Simulation summary

Formula, Case, Functional, Remark, "E(0/-1) − E_V, with E_V of In₀.₅Ga₀.₅As [eV]", Distance below the In₀.₅Ga₀.₅As CBM of the Fermi level at which charge states 0 and -1 have equal formation energy [eV], (0/-1) charge transition level above the VBM of amorphous Al₂O₃ [eV], Energy from the 0/-1 transition level up to the amorphous Al₂O₃ CBM [eV]
interstitial H atom near the interface of Al₂O₃ with In₀.₅Ga₀.₅As(110), "0.1 Å into the In0.5Ga0.5As from interface 2, the lower (110) face of In0.5Ga0.5As against Al2O3, bonded to 1 As at charge +1, bonded to 1 Ga at charge -1", HSE06, one site in one model; a metastable level; this method missed its lab check, 0.04, 0.48, 3.31, 2.12